{"compound": "Rh2AlSi2", "space_group": "P-3m1, #164", "method": "r2SCAN", "magnetization M [μB per atom]": 0.00}
{"compound": "CsTaO2F2", "space_group": "P-62m, #189", "method": "r2SCAN+rVV10", "magnetization M [μB per atom]": 0.00}